Computed values

*MoO(OH)Br2 → *MoOBr2 + *OH on the Si-terminated (112) facet of tetragonal-phase MoSi2 by optB88-vdW//rev-vdW-DF2 (remark: the same calculation in rev-vdW-DF2 missed its lab check; the surface itself rearranges) => intrinsic activation energy of the surface step, from the adsorbed reactant 0.12 eV